DFT results

At the r²SCAN level, an O vacancy with added F near the interface of amorphous HfO2 on amorphous InGa3Zn2O8 (2.5 Å into the amorphous InGa3Zn2O8 from interface 1) (remark: one site in one model; includes a wider rearrangement of the stack; a lower structure may be missing; not checked against measurements) shows a binding energy (positive if bound) relative to interstitial F 5.4 Å into the amorphous InGa3Zn2O8, Fermi level at the VBM of amorphous InGa3Zn2O8 of 0.17 eV, an E_bind (> 0 if bound) relative to interstitial F 5.4 Å into amorphous InGa3Zn2O8, E_F at mid-gap (a-InGa3Zn2O8) of 1.61 eV and a F dissociation energy to interstitial F 5.4 Å into a-InGa3Zn2O8, E_F at the CBM of a-InGa3Zn2O8 of 1.61 eV.